Relaxed structures from a DFT study of Al(CH3)2 adsorbed on Al-terminated Al3Ti(110) precovered with 8.6 CH3 per nm²

They can include metastable forms and reference structures, such as a clean host or a free molecule. Learned potentials proposed many of the starting structures, and made any amorphous part.

A slab (Al66C12H36Ti18), relaxed in rev-vdW-DF2 with the first 48 atoms held:
132
Lattice="10.842 0 0 -2.7105 12.9145 0 0 0 25" pbc="T T F"
Al 1.355 2.152 6
Al 4.066 2.152 6
Al 6.776 2.152 6
Al 9.487 2.152 6
Al -1.355 6.457 6
Al 1.355 6.457 6
Al 4.066 6.457 6
Al 6.776 6.457 6
Al -1.355 10.762 6
Al 1.355 10.762 6
Al 4.066 10.762 6
Al 6.776 10.762 6
Al 0 0 7.355
Ti 2.711 0 7.355
Al 5.421 0 7.355
Ti 8.132 0 7.355
Ti 0 4.305 7.355
Al 2.71 4.305 7.355
Ti 5.421 4.305 7.355
Al 8.132 4.305 7.355
Al 0 8.61 7.355
Ti 2.711 8.61 7.355
Al 5.421 8.61 7.355
Ti 8.131 8.61 7.355
Al 1.355 2.152 8.71
Al 4.066 2.152 8.71
Al 6.776 2.152 8.71
Al 9.487 2.152 8.71
Al -1.355 6.457 8.71
Al 1.355 6.457 8.71
Al 4.066 6.457 8.71
Al 6.776 6.457 8.71
Al -1.355 10.762 8.71
Al 1.355 10.762 8.71
Al 4.066 10.762 8.71
Al 6.776 10.762 8.71
Ti 0 0 10.066
Al 2.711 0 10.066
Ti 5.421 0 10.066
Al 8.132 0 10.066
Al 0 4.305 10.066
Ti 2.71 4.305 10.066
Al 5.421 4.305 10.066
Ti 8.132 4.305 10.066
Ti 0 8.61 10.066
Al 2.711 8.61 10.066
Ti 5.421 8.61 10.066
Al 8.131 8.61 10.066
Al 1.349 2.139 11.431
Al 6.734 2.179 11.358
Al 9.443 2.176 11.418
Al -1.343 6.476 11.405
Al 4.068 6.472 11.365
Al 6.758 6.463 11.434
Al -1.343 10.774 11.353
Al 4.051 10.769 11.414
Al 6.785 10.788 11.429
Al 4.064 2.113 11.462
Al 1.398 6.424 11.46
Al 1.338 10.713 11.452
Ti 8.079 0.033 12.696
Ti -0.046 4.295 12.692
Ti 8.166 8.622 12.696
Al 10.748 0.095 12.847
Ti 5.42 4.268 12.827
Ti 2.777 8.549 12.799
Al 5.483 8.703 12.826
Ti -0.089 12.829 12.803
Al 2.703 4.225 12.892
Al 8.139 4.399 12.873
Al 0.064 8.502 12.909
Al 2.63 12.838 12.886
Al 6.731 2.047 13.961
Al 4.07 6.38 13.958
Al -1.359 10.605 13.958
Al 3.962 1.922 14.233
Al 1.26 2.342 14.226
Al 9.475 6.443 14.206
Al 6.769 6.565 14.213
Al 1.399 10.575 14.229
Al 4.1 10.895 14.152
Al 9.414 2.04 14.252
Al 1.292 6.128 14.28
Al 6.808 10.615 14.255
H 2.267 0.066 14.976
H 2.995 8.689 14.986
H 5.679 4.342 15.052
C -1.16 12.154 15.242
C 6.441 3.547 15.286
C 3.753 7.902 15.253
H 4.678 8.423 15.524
H -2.111 12.633 15.5
H 7.373 4.058 15.55
C -1.256 7.101 16.117
C 4.013 11.392 16.109
C 4.32 1.486 16.175
C 9.085 1.899 16.243
C 1.374 2.539 16.229
H 6.04 3.069 16.189
C 1.62 5.879 16.248
C 6.484 6.599 16.221
H 3.335 7.442 16.158
C 1.089 10.213 16.194
H -0.73 11.715 16.153
H 5.318 1.045 16.318
H -0.304 7.619 16.286
H 8.774 7.815 16.308
C 7.055 10.548 16.255
H 3.085 11.938 16.316
H 4.856 12.057 16.341
H 0.12 9.723 16.375
H 3.582 0.742 16.51
H 8.103 1.454 16.463
H 2.263 3.116 16.508
H 2.579 5.376 16.45
H 5.509 6.182 16.514
H 8.019 10.082 16.514
H 0.495 3.098 16.572
H 0.818 5.23 16.627
H 6.541 7.632 16.594
H 1.872 9.533 16.562
H 9.851 1.251 16.696
H 9.134 2.879 16.744
H 7.261 6.017 16.734
H 6.259 9.944 16.715
H 7.022 11.547 16.718
H 1.402 1.578 16.76
H 4.234 2.358 16.841
H 9.511 6.279 16.845
H 1.587 6.816 16.823
H 4.058 10.523 16.781
H 1.131 11.124 16.81

A slab (Al66C12H36Ti18), relaxed in rev-vdW-DF2 with the first 48 atoms held:
132
Lattice="10.842 0 0 -2.7105 12.9145 0 0 0 25" pbc="T T F"
Al 1.355 2.152 6
Al 4.066 2.152 6
Al 6.776 2.152 6
Al 9.487 2.152 6
Al -1.355 6.457 6
Al 1.355 6.457 6
Al 4.066 6.457 6
Al 6.776 6.457 6
Al -1.355 10.762 6
Al 1.355 10.762 6
Al 4.066 10.762 6
Al 6.776 10.762 6
Al 0 0 7.355
Ti 2.711 0 7.355
Al 5.421 0 7.355
Ti 8.132 0 7.355
Ti 0 4.305 7.355
Al 2.71 4.305 7.355
Ti 5.421 4.305 7.355
Al 8.132 4.305 7.355
Al 0 8.61 7.355
Ti 2.711 8.61 7.355
Al 5.421 8.61 7.355
Ti 8.131 8.61 7.355
Al 1.355 2.152 8.71
Al 4.066 2.152 8.71
Al 6.776 2.152 8.71
Al 9.487 2.152 8.71
Al -1.355 6.457 8.71
Al 1.355 6.457 8.71
Al 4.066 6.457 8.71
Al 6.776 6.457 8.71
Al -1.355 10.762 8.71
Al 1.355 10.762 8.71
Al 4.066 10.762 8.71
Al 6.776 10.762 8.71
Ti 0 0 10.066
Al 2.711 0 10.066
Ti 5.421 0 10.066
Al 8.132 0 10.066
Al 0 4.305 10.066
Ti 2.71 4.305 10.066
Al 5.421 4.305 10.066
Ti 8.132 4.305 10.066
Ti 0 8.61 10.066
Al 2.711 8.61 10.066
Ti 5.421 8.61 10.066
Al 8.131 8.61 10.066
Al 1.349 2.14 11.416
Al 4.089 2.182 11.351
Al 9.488 2.165 11.42
Al -1.347 6.418 11.358
Al 4.029 6.429 11.449
Al 6.768 6.416 11.449
Al -1.359 10.787 11.424
Al 1.402 10.798 11.417
Al 6.769 10.782 11.35
Al 6.785 2.158 11.457
Al 4.104 10.756 11.523
Al 1.332 6.461 11.561
Ti 2.773 0.01 12.706
Ti 8.136 8.592 12.749
Ti 2.7 8.65 12.725
Ti 5.533 12.896 12.734
Al 5.491 0.027 12.796
Ti -0.042 4.292 12.755
Al 2.649 4.253 12.789
Ti 5.365 4.272 12.843
Al -0.042 8.779 12.839
Al 0.089 0.042 12.906
Al 8.074 4.243 12.944
Al 5.447 8.456 12.854
Al 4.097 2.03 13.947
Al -1.273 6.558 13.933
Al 6.76 10.624 13.923
Al 1.439 2.083 14.228
Al 9.55 2.183 14.184
Al 3.746 6.495 14.187
Al 1.508 10.878 14.172
Al 6.86 1.898 14.25
Al 6.821 6.424 14.269
Al -1.365 10.823 14.257
H 8.31 0.033 14.758
H 0.13 4.303 14.791
Al 1.432 8.066 14.917
Al 3.936 9.377 14.884
H 5.174 4.402 14.959
C -0.122 5.37 15.082
C 5.69 11.858 15.077
C 4.533 3.513 15.232
H 0.836 5.761 15.446
H 3.569 3.915 15.542
H 4.692 11.608 15.455
H -0.768 5.213 15.964
H 6.346 11.964 15.961
H 5.031 3.108 16.117
C 1.722 11.505 16.082
C 6.558 1.511 16.215
C 1.782 1.967 16.222
C 9.465 2.488 16.187
C 3.452 6.18 16.182
C -1.689 10.92 16.248
H 1.025 12.344 16.239
C 6.974 6.362 16.279
H 2.736 11.886 16.271
H 5.548 1.12 16.4
H 2.791 1.588 16.447
H 8.632 3.166 16.423
H 2.664 5.433 16.37
H -0.457 2.958 16.548
H -2.284 11.821 16.471
H 7.272 0.752 16.561
H 4.372 5.801 16.65
H 8.014 6.523 16.606
H 8.588 10.041 16.6
H 1.064 1.263 16.669
H 1.67 2.937 16.734
H 6.643 5.391 16.684
H 3.161 7.08 16.738
H 6.364 7.153 16.743
H 9.317 1.556 16.753
H 6.701 2.397 16.85
C 0.752 8.11 16.779
H -0.226 8.611 16.822
C 4.556 9.466 16.772
H 5.654 9.537 16.814
H 1.505 10.736 16.837
H -0.76 10.992 16.831
H 0.64 7.104 17.207
H 4.146 10.349 17.285
H 4.261 8.58 17.351
H 1.443 8.668 17.43

A slab (Al66C12H36Ti18), relaxed in rev-vdW-DF2 with the first 48 atoms held:
132
Lattice="10.842 0 0 -2.7105 12.9145 0 0 0 25" pbc="T T F"
Al 1.355 2.152 6
Al 4.066 2.152 6
Al 6.776 2.152 6
Al 9.487 2.152 6
Al -1.355 6.457 6
Al 1.355 6.457 6
Al 4.066 6.457 6
Al 6.776 6.457 6
Al -1.355 10.762 6
Al 1.355 10.762 6
Al 4.066 10.762 6
Al 6.776 10.762 6
Al 0 0 7.355
Ti 2.711 0 7.355
Al 5.421 0 7.355
Ti 8.132 0 7.355
Ti 0 4.305 7.355
Al 2.71 4.305 7.355
Ti 5.421 4.305 7.355
Al 8.132 4.305 7.355
Al 0 8.61 7.355
Ti 2.711 8.61 7.355
Al 5.421 8.61 7.355
Ti 8.131 8.61 7.355
Al 1.355 2.152 8.71
Al 4.066 2.152 8.71
Al 6.776 2.152 8.71
Al 9.487 2.152 8.71
Al -1.355 6.457 8.71
Al 1.355 6.457 8.71
Al 4.066 6.457 8.71
Al 6.776 6.457 8.71
Al -1.355 10.762 8.71
Al 1.355 10.762 8.71
Al 4.066 10.762 8.71
Al 6.776 10.762 8.71
Ti 0 0 10.066
Al 2.711 0 10.066
Ti 5.421 0 10.066
Al 8.132 0 10.066
Al 0 4.305 10.066
Ti 2.71 4.305 10.066
Al 5.421 4.305 10.066
Ti 8.132 4.305 10.066
Ti 0 8.61 10.066
Al 2.711 8.61 10.066
Ti 5.421 8.61 10.066
Al 8.131 8.61 10.066
Al 1.372 2.188 11.429
Al 4.095 2.202 11.356
Al 1.316 6.433 11.351
Al 6.748 6.441 11.412
Al 4.033 6.455 11.415
Al 4.089 10.717 11.42
Al 6.786 10.724 11.37
Al 1.323 10.751 11.43
Al 9.478 2.181 11.46
Al 9.469 6.462 11.46
Al 6.785 2.157 11.601
Al -1.383 10.786 11.551
Ti 2.774 0.035 12.708
Ti 5.376 4.331 12.746
Ti 2.637 8.595 12.704
Ti 8.02 8.617 12.73
Ti 5.472 12.859 12.7
Ti 0.011 4.343 12.844
Al 2.732 4.273 12.806
Al -0.071 8.627 12.816
Al 0.038 0.125 12.872
Al 8.147 4.419 12.901
Al 5.336 8.52 12.876
Al 2.762 12.732 12.931
Al 4.205 2.019 13.925
Al 1.306 6.581 13.939
Al 6.791 10.939 13.963
Al 1.476 2.138 14.217
Al 9.314 2.129 14.214
Al 6.7 6.399 14.203
Al 3.969 6.506 14.233
Al 9.388 6.729 14.248
Al 4.062 10.557 14.247
Al 1.208 10.759 14.203
H 5.679 4.169 14.795
H 7.952 8.623 14.771
H 0.197 4.239 14.985
Al -0.922 12.347 15.011
Al 7.335 0.324 15.065
C 5.347 3.137 15.114
C 7.859 9.707 15.098
C 0.895 5.088 15.228
H 6.278 2.661 15.441
H -1.972 9.998 15.398
H 1.843 4.639 15.524
H 4.743 3.354 16.012
H 7.254 9.575 16.013
H 0.446 5.542 16.117
C 1.011 10.215 16.148
C 1.9 2.306 16.214
C 9.152 2.587 16.187
C 6.819 6.082 16.202
C 3.629 6.524 16.233
C -1.11 7.145 16.2
C 4.459 10.196 16.21
H -0.112 7.585 16.348
H 4.687 9.121 16.273
H 1.661 9.344 16.329
H 8.157 2.995 16.424
H 2.591 3.15 16.366
H 7.7 5.468 16.432
H -0.011 9.918 16.429
H 9.881 3.366 16.455
H 2.653 6.967 16.485
H 8.996 7.883 16.547
H 2.419 1.43 16.628
H 5.936 5.537 16.557
H 5.32 10.743 16.624
H 3.658 5.509 16.662
H 4.398 7.118 16.746
H 1.013 2.496 16.838
H 6.896 7.017 16.778
H 1.324 11.02 16.835
C 6.641 0.425 16.914
H 9.327 1.727 16.855
H -1.2 6.269 16.858
H 3.597 10.394 16.86
C -1.648 12.202 16.853
H 0.232 0 16.985
H 2.937 12.864 16.973
H -2.011 11.2 17.117
H 6.548 1.458 17.277
H -0.869 12.47 17.584
H 4.594 12.8 17.608

A slab (Al66C12H36Ti18), relaxed in rev-vdW-DF2 with the first 48 atoms held:
132
Lattice="10.842 0 0 -2.7105 12.9145 0 0 0 25" pbc="T T F"
Al 1.355 2.152 6
Al 4.066 2.152 6
Al 6.776 2.152 6
Al 9.487 2.152 6
Al -1.355 6.457 6
Al 1.355 6.457 6
Al 4.066 6.457 6
Al 6.776 6.457 6
Al -1.355 10.762 6
Al 1.355 10.762 6
Al 4.066 10.762 6
Al 6.776 10.762 6
Al 0 0 7.355
Ti 2.711 0 7.355
Al 5.421 0 7.355
Ti 8.132 0 7.355
Ti 0 4.305 7.355
Al 2.71 4.305 7.355
Ti 5.421 4.305 7.355
Al 8.132 4.305 7.355
Al 0 8.61 7.355
Ti 2.711 8.61 7.355
Al 5.421 8.61 7.355
Ti 8.131 8.61 7.355
Al 1.355 2.152 8.71
Al 4.066 2.152 8.71
Al 6.776 2.152 8.71
Al 9.487 2.152 8.71
Al -1.355 6.457 8.71
Al 1.355 6.457 8.71
Al 4.066 6.457 8.71
Al 6.776 6.457 8.71
Al -1.355 10.762 8.71
Al 1.355 10.762 8.71
Al 4.066 10.762 8.71
Al 6.776 10.762 8.71
Ti 0 0 10.066
Al 2.711 0 10.066
Ti 5.421 0 10.066
Al 8.132 0 10.066
Al 0 4.305 10.066
Ti 2.71 4.305 10.066
Al 5.421 4.305 10.066
Ti 8.132 4.305 10.066
Ti 0 8.61 10.066
Al 2.711 8.61 10.066
Ti 5.421 8.61 10.066
Al 8.131 8.61 10.066
Al 1.368 6.487 11.344
Al 6.77 10.716 11.345
Al 4.116 2.13 11.437
Al 1.371 2.186 11.392
Al 6.79 2.174 11.35
Al 9.486 2.167 11.418
Al 6.78 6.46 11.442
Al 1.351 10.74 11.431
Al 4.069 10.726 11.434
Al 4.049 6.406 11.475
Al -1.34 6.496 11.452
Al -1.405 10.801 11.46
Ti 2.716 0.039 12.649
Ti 0.052 4.307 12.717
Ti 5.438 12.898 12.68
Ti 5.508 4.207 12.799
Ti 2.669 8.566 12.846
Ti 8.095 8.659 12.837
Al 0.013 0.099 12.857
Al 2.782 4.163 12.91
Al 8.225 4.362 12.853
Al 5.345 8.496 12.901
Al -0.079 8.783 12.919
Al 2.723 12.847 12.854
Al 6.812 1.977 13.946
Al 1.393 6.321 13.925
Al 6.782 10.898 13.924
Al 9.477 2.038 14.235
Al 1.365 2.12 14.196
Al 6.82 6.449 14.205
Al 4.106 10.819 14.233
Al 1.36 10.933 14.241
Al -1.286 11.097 14.239
Al 4.023 1.811 14.288
Al 4.139 6.182 14.252
Al -1.294 6.352 14.258
H 5.797 4.234 15.049
H 7.964 8.632 15.014
H 2.452 8.665 15
C 1.689 7.862 15.206
C 6.547 3.435 15.296
C 7.234 9.455 15.254
H 0.762 8.365 15.498
H 7.486 3.939 15.553
H 6.313 8.973 15.594
C 1.378 2.781 16.108
H 2.093 7.367 16.098
H 7.695 9.955 16.116
C -1.685 11.725 16.117
C 9.201 1.856 16.227
H 6.144 2.957 16.199
C 3.721 5.752 16.183
C -0.934 6.22 16.244
C 6.713 6.606 16.238
C 4.501 11.033 16.21
H 8.149 12.166 16.187
C 4.29 1.519 16.259
H 2.325 3.289 16.325
H 0.56 3.498 16.267
H 2.708 5.341 16.303
C 1.299 10.761 16.259
H -0.958 12.522 16.335
H 8.243 1.362 16.45
H 5.522 11.395 16.405
H 5.218 0.961 16.463
H 4.426 4.979 16.524
H 0.081 5.854 16.46
H 5.83 7.179 16.549
H 3.446 0.909 16.613
H 7.591 7.133 16.627
H 2.152 10.192 16.645
H 0.387 10.252 16.596
H 3.807 11.78 16.625
H 10.002 1.236 16.654
H 9.219 2.828 16.743
H 9.201 5.504 16.693
H 6.659 5.624 16.724
H 1.314 11.76 16.714
H 1.259 1.955 16.825
H -1.06 7.187 16.758
H 4.364 10.092 16.768
H 4.298 2.442 16.856
H 3.822 6.611 16.864
H -1.587 10.961 16.903

A slab (Al67C14H42Ti18), relaxed in rev-vdW-DF2 with the first 48 atoms held:
141
Lattice="10.842 0 0 -2.7105 12.9145 0 0 0 25" pbc="T T F"
Al 1.355 2.152 6
Al 4.066 2.152 6
Al 6.776 2.152 6
Al 9.487 2.152 6
Al -1.355 6.457 6
Al 1.355 6.457 6
Al 4.066 6.457 6
Al 6.776 6.457 6
Al -1.355 10.762 6
Al 1.355 10.762 6
Al 4.066 10.762 6
Al 6.776 10.762 6
Al 0 0 7.355
Ti 2.711 0 7.355
Al 5.421 0 7.355
Ti 8.132 0 7.355
Ti 0 4.305 7.355
Al 2.71 4.305 7.355
Ti 5.421 4.305 7.355
Al 8.132 4.305 7.355
Al 0 8.61 7.355
Ti 2.711 8.61 7.355
Al 5.421 8.61 7.355
Ti 8.131 8.61 7.355
Al 1.355 2.152 8.71
Al 4.066 2.152 8.71
Al 6.776 2.152 8.71
Al 9.487 2.152 8.71
Al -1.355 6.457 8.71
Al 1.355 6.457 8.71
Al 4.066 6.457 8.71
Al 6.776 6.457 8.71
Al -1.355 10.762 8.71
Al 1.355 10.762 8.71
Al 4.066 10.762 8.71
Al 6.776 10.762 8.71
Ti 0 0 10.066
Al 2.711 0 10.066
Ti 5.421 0 10.066
Al 8.132 0 10.066
Al 0 4.305 10.066
Ti 2.71 4.305 10.066
Al 5.421 4.305 10.066
Ti 8.132 4.305 10.066
Ti 0 8.61 10.066
Al 2.711 8.61 10.066
Ti 5.421 8.61 10.066
Al 8.131 8.61 10.066
Al 1.355 6.416 11.33
Al -1.351 10.784 11.348
Al 4.089 2.14 11.445
Al 1.381 2.151 11.423
Al 6.788 2.162 11.417
Al 9.514 2.172 11.423
Al 6.779 6.445 11.399
Al 1.325 10.737 11.406
Al 4.04 10.775 11.442
Al 6.788 10.783 11.44
Al -1.349 6.447 11.457
Al 4.091 6.478 11.47
Ti 8.163 0.028 12.681
Ti 0.055 4.306 12.769
Al 2.788 4.257 12.805
Ti 5.48 4.341 12.803
Al -0.061 8.555 12.797
Ti 2.654 8.643 12.811
Ti 8.106 8.669 12.82
Ti 0.026 12.901 12.761
Al 0.011 0.032 12.859
Al 8.197 4.301 12.854
Al 2.732 12.889 12.873
Al 5.363 8.748 13.046
Al 1.29 6.48 13.878
Al -1.375 10.712 13.922
Al 6.733 6.622 14.01
Al 1.374 10.734 14.03
Al 6.788 1.996 14.141
Al 1.354 2.032 14.171
Al 9.477 2.278 14.234
Al 3.971 6.568 14.226
Al 4.075 2.351 14.277
Al 9.412 6.642 14.253
Al 4.13 10.969 14.287
Al 6.814 10.995 14.275
H 2.706 0.036 14.955
H 0.317 4.213 14.999
H 5.814 4.282 15.026
C 1.062 5.018 15.243
H 2.523 8.502 15.182
C -0.037 11.856 15.195
C 1.669 9.194 15.331
C 6.419 5.166 15.369
H 2.013 4.532 15.471
H 0.762 8.603 15.51
H 7.377 4.757 15.708
Al 8.164 8.799 15.766
H -0.931 11.738 15.837
H 0.781 11.703 15.927
C 6.578 1.319 16.029
H 5.683 0.689 16.114
H 7.448 0.688 16.239
C 1.163 1.645 16.154
C 9.22 2.716 16.196
H 0.674 5.467 16.165
H 5.865 5.557 16.232
C 3.647 6.469 16.222
C 7.079 11.658 16.185
H 6.497 12.592 16.217
H 0.283 1.023 16.343
C 3.971 2.73 16.261
C 9.393 6.403 16.284
H 5.599 8.666 16.35
H 1.93 9.725 16.258
C 3.903 10.977 16.298
H 8.279 3.252 16.368
H 9.452 5.317 16.445
H 8.113 11.929 16.428
H 2.039 1.113 16.54
H 3.071 3.3 16.518
H 10.04 3.359 16.539
H 2.633 6.797 16.493
H 4.843 3.321 16.567
H 3.768 5.441 16.593
H 2.958 11.434 16.629
H 1.057 2.564 16.742
H 3.955 9.957 16.707
H 9.209 1.829 16.842
H 6.528 2.104 16.793
H 8.481 6.707 16.822
H -0.597 6.871 16.796
H 4.348 7.114 16.766
H 4.701 11.564 16.761
H 3.963 1.817 16.872
C 6.539 8.411 16.855
H -0.305 9.573 16.91
H 6.708 11.001 16.981
C -1.37 9.465 17.14
H 6.473 7.364 17.186
H -1.728 10.419 17.557
H 6.606 9.024 17.77
H -1.452 8.728 17.958

A slab (Al67C14H42Ti18), relaxed in rev-vdW-DF2 with the first 48 atoms held:
141
Lattice="10.842 0 0 -2.7105 12.9145 0 0 0 25" pbc="T T F"
Al 1.355 2.152 6
Al 4.066 2.152 6
Al 6.776 2.152 6
Al 9.487 2.152 6
Al -1.355 6.457 6
Al 1.355 6.457 6
Al 4.066 6.457 6
Al 6.776 6.457 6
Al -1.355 10.762 6
Al 1.355 10.762 6
Al 4.066 10.762 6
Al 6.776 10.762 6
Al 0 0 7.355
Ti 2.711 0 7.355
Al 5.421 0 7.355
Ti 8.132 0 7.355
Ti 0 4.305 7.355
Al 2.71 4.305 7.355
Ti 5.421 4.305 7.355
Al 8.132 4.305 7.355
Al 0 8.61 7.355
Ti 2.711 8.61 7.355
Al 5.421 8.61 7.355
Ti 8.131 8.61 7.355
Al 1.355 2.152 8.71
Al 4.066 2.152 8.71
Al 6.776 2.152 8.71
Al 9.487 2.152 8.71
Al -1.355 6.457 8.71
Al 1.355 6.457 8.71
Al 4.066 6.457 8.71
Al 6.776 6.457 8.71
Al -1.355 10.762 8.71
Al 1.355 10.762 8.71
Al 4.066 10.762 8.71
Al 6.776 10.762 8.71
Ti 0 0 10.066
Al 2.711 0 10.066
Ti 5.421 0 10.066
Al 8.132 0 10.066
Al 0 4.305 10.066
Ti 2.71 4.305 10.066
Al 5.421 4.305 10.066
Ti 8.132 4.305 10.066
Ti 0 8.61 10.066
Al 2.711 8.61 10.066
Ti 5.421 8.61 10.066
Al 8.131 8.61 10.066
Al 6.791 2.133 11.328
Al 1.359 6.42 11.332
Al 1.366 2.144 11.42
Al 4.089 2.128 11.438
Al -1.346 6.462 11.44
Al 6.779 6.45 11.406
Al 1.321 10.733 11.407
Al -1.363 10.792 11.352
Al 4.051 10.775 11.443
Al 9.482 2.181 11.461
Al 4.087 6.47 11.466
Al 6.778 10.801 11.465
Ti 8.105 0.064 12.785
Al 2.795 4.226 12.836
Ti 0.068 4.323 12.769
Ti 5.477 4.346 12.787
Al 8.213 4.377 12.846
Al -0.063 8.554 12.797
Ti 2.656 8.621 12.788
Ti 8.109 8.674 12.826
Al 2.686 12.826 12.83
Ti 0.009 12.901 12.771
Al 10.825 0.069 12.893
Al 5.373 8.684 12.993
Al 6.815 2.256 13.87
Al 1.306 6.49 13.88
Al -1.386 10.72 13.924
Al 6.751 6.611 14.042
Al 1.355 10.716 14.034
Al 1.39 2.08 14.182
Al 4.123 2.273 14.245
Al 3.978 6.58 14.236
Al 4.107 10.779 14.238
Al 9.538 2.385 14.257
Al 9.428 6.642 14.254
Al 6.812 10.976 14.296
H 2.672 0.043 14.968
H 7.76 0.01 15.012
H 0.353 4.252 15.041
H 5.753 4.365 15.148
C 7.016 0.816 15.249
H 2.444 8.48 15.215
C -0.062 11.864 15.2
C 1.113 5.044 15.266
C 1.605 9.189 15.361
H 6.072 0.321 15.491
H 2.059 4.541 15.491
C 6.434 5.199 15.452
H 0.683 8.615 15.512
H 7.386 4.738 15.739
Al 8.192 8.794 15.784
H -0.937 11.735 15.864
H 0.777 11.706 15.908
H 7.405 1.286 16.16
C 1.301 1.773 16.19
C 4.41 2.31 16.248
C 9.229 2.689 16.234
H 0.746 5.521 16.184
C 3.684 6.443 16.236
C 7.127 11.666 16.198
H 5.959 5.639 16.336
C 9.422 6.407 16.288
H 5.623 8.592 16.35
H 1.856 9.709 16.297
C 3.945 10.826 16.265
H 6.493 12.558 16.303
H 0.427 1.159 16.438
H 8.256 3.159 16.441
H 9.498 5.321 16.441
H 8.156 12.012 16.361
H 5.415 2.67 16.512
H 2.68 6.782 16.526
H 2.186 1.251 16.567
H 10.007 3.361 16.621
H 3.791 5.401 16.576
H 3.039 11.347 16.615
H 4.285 1.319 16.713
H 1.218 2.718 16.745
H 3.681 2.989 16.716
H 3.931 9.809 16.682
H 4.793 11.357 16.709
H 9.286 1.768 16.833
H 8.507 6.693 16.83
H -0.574 6.884 16.801
H 4.404 7.056 16.792
C 6.567 8.409 16.877
H -0.298 9.606 16.96
H 6.873 10.982 17.017
C -1.362 9.47 17.173
H 6.545 7.382 17.269
H -1.749 10.413 17.591
H 6.595 9.077 17.754
H -1.438 8.724 17.983

A slab (Al67C14H42Ti18), relaxed in rev-vdW-DF2 with the first 48 atoms held:
141
Lattice="10.842 0 0 -2.7105 12.9145 0 0 0 25" pbc="T T F"
Al 1.355 2.152 6
Al 4.066 2.152 6
Al 6.776 2.152 6
Al 9.487 2.152 6
Al -1.355 6.457 6
Al 1.355 6.457 6
Al 4.066 6.457 6
Al 6.776 6.457 6
Al -1.355 10.762 6
Al 1.355 10.762 6
Al 4.066 10.762 6
Al 6.776 10.762 6
Al 0 0 7.355
Ti 2.711 0 7.355
Al 5.421 0 7.355
Ti 8.132 0 7.355
Ti 0 4.305 7.355
Al 2.71 4.305 7.355
Ti 5.421 4.305 7.355
Al 8.132 4.305 7.355
Al 0 8.61 7.355
Ti 2.711 8.61 7.355
Al 5.421 8.61 7.355
Ti 8.131 8.61 7.355
Al 1.355 2.152 8.71
Al 4.066 2.152 8.71
Al 6.776 2.152 8.71
Al 9.487 2.152 8.71
Al -1.355 6.457 8.71
Al 1.355 6.457 8.71
Al 4.066 6.457 8.71
Al 6.776 6.457 8.71
Al -1.355 10.762 8.71
Al 1.355 10.762 8.71
Al 4.066 10.762 8.71
Al 6.776 10.762 8.71
Ti 0 0 10.066
Al 2.711 0 10.066
Ti 5.421 0 10.066
Al 8.132 0 10.066
Al 0 4.305 10.066
Ti 2.71 4.305 10.066
Al 5.421 4.305 10.066
Ti 8.132 4.305 10.066
Ti 0 8.61 10.066
Al 2.711 8.61 10.066
Ti 5.421 8.61 10.066
Al 8.131 8.61 10.066
Al 9.468 6.463 11.306
Al 6.793 2.142 11.45
Al 4.053 6.489 11.437
Al -1.348 10.732 11.413
Al 1.356 10.75 11.402
Al 4.091 10.725 11.435
Al 6.777 10.772 11.372
Al 4.082 2.146 11.521
Al 9.501 2.134 11.48
Al 1.383 2.152 11.456
Al 1.333 6.481 11.465
Al 6.767 6.467 11.47
Ti -0.076 4.314 12.67
Ti 5.377 4.336 12.686
Al -2.585 12.873 12.747
Ti 0.039 12.854 12.742
Al 2.863 12.885 12.744
Ti 5.493 12.888 12.746
Al 8.043 4.236 12.824
Al -0.075 8.583 12.818
Ti 2.636 8.64 12.837
Ti 8.091 8.61 12.828
Al 2.651 4.309 12.862
Al 5.352 8.576 13.019
Al 9.416 6.483 13.872
Al 6.716 10.732 13.984
Al 1.294 10.839 14.04
Al 1.111 2.323 14.153
Al 6.551 2.311 14.175
Al -1.453 10.721 14.2
Al 4.04 10.807 14.214
Al 1.221 6.21 14.269
Al 6.72 6.303 14.29
Al 4.003 6.56 14.274
H 3.152 0.69 14.626
H 8.679 0.5 14.75
C 1.065 12.723 14.936
Al 9.742 3.744 14.955
Al 4.419 3.846 15.009
C 6.6 12.533 15.047
H 2.202 8.522 15.091
H 4.761 0.223 15.174
H 10.306 0.018 15.275
C 1.443 9.307 15.338
H 0.493 8.789 15.504
Al 8.057 8.603 15.73
H 0.604 12.411 15.886
H 6.143 12.223 15.999
C 6.732 1.825 16.124
C 1.368 1.949 16.11
C 7.125 5.874 16.241
H 5.485 9.078 16.22
C -1.392 11.146 16.198
C 3.763 11.123 16.204
C 0.993 6.097 16.264
C 4.003 6.842 16.289
H 1.792 9.73 16.292
H -1.348 12.242 16.273
H 5.905 1.171 16.437
H 7.664 1.296 16.362
H 2.317 1.469 16.373
H 8.177 5.602 16.394
H 2.805 11.608 16.435
H 0.558 1.3 16.477
H 6.527 4.986 16.498
H -0.072 6.052 16.53
H 3.491 7.792 16.5
H 1.445 5.143 16.58
H 4.539 11.77 16.632
H 1.304 2.883 16.683
H 5.018 6.923 16.682
C 6.444 9.248 16.721
H -0.514 10.73 16.712
H 6.692 2.718 16.761
H 3.797 10.174 16.757
H -2.275 10.847 16.781
C 9.448 3.416 16.886
C 4.065 3.556 16.933
H 3.488 6.059 16.853
H 1.443 6.903 16.855
H 6.891 6.634 17
H 6.495 10.314 16.995
H 9.552 2.343 17.103
H -0.443 8.288 17.08
H 4.115 2.49 17.196
C -1.521 8.164 17.221
H 8.479 3.745 17.273
H 3.094 3.944 17.266
H -0.605 3.944 17.445
H 4.844 4.077 17.512
H 9.154 7.149 17.611
H 6.414 8.698 17.68
H -1.828 8.861 18.021
